First-principles data

Formula  Space group  Functional  Result
Pd2Br6Cl  C2/c, monoclinic  r²SCAN+rVV10  average QTAIM atomic volume of Pd 15.5 Å³; average QTAIM atomic volume of Br 31.4 Å³; average QTAIM atomic volume of Cl 28.3 Å³
La2Pd4Cu3  Cmce  r²SCAN  average QTAIM atomic volume of La 20.5 Å³; average QTAIM atomic volume of Pd 19.6 Å³; average QTAIM atomic volume of Cu 14.1 Å³